First-principles data

Crystal & Symmetry & Case & Method & Result & lab value \\
\hline
Ga3P2As & I-4m2 & - & PBEsol & shear modulus (Hill average) 49.63 GPa; Young's modulus (Hill average) 123.3 GPa; elastic constant C11 155.4 GPa; elastic constant C12 27.85 GPa; elastic constant C13 56.61 GPa & - \\
Co₃PtSi₄ & R3 & - & GFN1-xTB (tight binding) & shear modulus (Hill average) 49.89 GPa; Young's modulus (Hill average) 134.4 GPa; elastic constant C11 222.0 GPa; elastic constant C12 124.0 GPa; elastic constant C13 110.6 GPa; elastic constant C33 186.7 GPa & - \\
ZrCo₃P₂ & P6/mmm & - & PET-OMat-S (machine-learned potential) & shear modulus (Hill average) 77.19 GPa; Young's modulus (Hill average) 204.9 GPa; elastic constant C11 305.4 GPa; elastic constant C12 121.9 GPa; elastic constant C13 143.1 GPa; elastic constant C33 366.6 GPa & - \\
KSnP & P6₃mc & keeping the KSnAs lattice & r²SCAN & shear modulus (Hill average) 17.41 GPa; Young's modulus (Hill average) 41.62 GPa; elastic constant C11 53.65 GPa; elastic constant C12 10.68 GPa; elastic constant C13 10.69 GPa & - \\
CuInS₂ & P6₃/mmc & - & SevenNet-l3i5 (machine-learned potential) & shear modulus (Hill average) 12.73 GPa; Young's modulus (Hill average) 35.39 GPa; elastic constant C11 61.10 GPa; elastic constant C12 29.55 GPa; elastic constant C13 45.59 GPa; elastic constant C33 198.3 GPa & - \\
Sc₂BiAlO₆ & R3 & - & MACE-MPA-0 (machine-learned potential) & shear modulus (Hill average) 69.97 GPa; Young's modulus (Hill average) 180.3 GPa; elastic constant C11 269.0 GPa; elastic constant C12 123.1 GPa; elastic constant C13 78.56 GPa; elastic constant C33 202.7 GPa & - \\
Al₅P₃As₂ & I4̄m2 & - & PET-OMAD-S (machine-learned potential) & shear modulus (Hill average) 39.86 GPa; Young's modulus (Hill average) 102.0 GPa; elastic constant C11 138.6 GPa; elastic constant C12 33.70 GPa; elastic constant C13 58.83 GPa; elastic constant C33 111.5 GPa & - \\
HgCdSe₂ & P3m1 & - & PET-OMat-S (machine-learned potential) & shear modulus (Hill average) 14.81 GPa; Young's modulus (Hill average) 39.76 GPa; elastic constant C11 63.19 GPa; elastic constant C12 35.62 GPa; elastic constant C13 27.50 GPa; elastic constant C33 72.00 GPa & - \\
HgCdSTe & R3m & - & PET-OMat-S (machine-learned potential) & shear modulus (Hill average) 12.80 GPa; Young's modulus (Hill average) 34.69 GPa; elastic constant C11 61.98 GPa; elastic constant C12 29.15 GPa; elastic constant C13 26.75 GPa; elastic constant C33 70.52 GPa & - \\
Rb₂Cs₂PBr & R3̄m & keeping the Rb₂Cs₂PCl lattice & LDA & shear modulus (Hill average) 4.81 GPa; Young's modulus (Hill average) 13.14 GPa; elastic constant C11 28.39 GPa; elastic constant C12 14.76 GPa; elastic constant C13 13.27 GPa & - \\
GaBAs₂ & P4̄m2 & - & PBE & shear modulus (Hill average) 64.32 GPa; Young's modulus (Hill average) 154.8 GPa; elastic constant C11 177.9 GPa; elastic constant C12 24.44 GPa; elastic constant C13 52.60 GPa & - \\
InGaO₃ & P6₃/mmc & - & PBE & shear modulus (Hill average) 72.63 GPa; Young's modulus (Hill average) 190.4 GPa; elastic constant C11 256.4 GPa; elastic constant C12 133.9 GPa; elastic constant C13 118.4 GPa & - \\
wurtzite GaN & P6₃mc & - & PBE & shear modulus (Hill average) 104.4 GPa; Young's modulus (Hill average) 260.1 GPa; elastic constant C11 323.0 GPa; elastic constant C12 111.1 GPa; elastic constant C13 77.75 GPa & shear modulus = 118 GPa, Young's modulus = 294 GPa, C11 = 390 GPa (wurtzite), C12 = 145 GPa (298 K), C13 = 106 GPa (wurtzite) \\
In₂ScAlO₄ & P3̄m1 & - & SevenNet-0 (machine-learned potential) & shear modulus (Hill average) 34.84 GPa; Young's modulus (Hill average) 93.29 GPa; elastic constant C11 168.0 GPa; elastic constant C12 86.02 GPa; elastic constant C13 26.56 GPa; elastic constant C33 255.4 GPa & - \\
diamond-cubic Ge & Fd-3m & - & r²SCAN & shear modulus (Hill average) 54.94 GPa; Young's modulus (Hill average) 132.0 GPa; elastic constant C11 127.8 GPa; elastic constant C12 46.43 GPa; elastic constant C44 67.16 GPa & shear modulus = 55 GPa (polycrystal, 298 K), Young's modulus = 130 GPa, C11 = 128.4 GPa (single crystal, 298 K, adiabatic), C12 = 48 GPa (single crystal, 300 K), C44 = 67.1 GPa (diamond structure) \\
CaPbS₂ & R3̄m & - & SevenNet-0 (machine-learned potential) & shear modulus (Hill average) 27.51 GPa; Young's modulus (Hill average) 70.54 GPa; elastic constant C11 87.22 GPa; elastic constant C12 32.12 GPa; elastic constant C13 40.39 GPa; elastic constant C33 85.32 GPa & - \\